First-principles data

| crystal | symmetry | system | functional | calculated band gap [eV] |
|---|---|---|---|---|
| (110)-oriented PbSnO2 surface | Imma | 7.9 Å film | HSE06@PBE | 2.08 |